Simulation summary

Formula  Symmetry  Method  Average interband contribution to Im(ε) in the 800–2500 nm range
Sc4In  I4/mmm  r2SCAN  33
NiRu5Al6  Immm  r2SCAN  17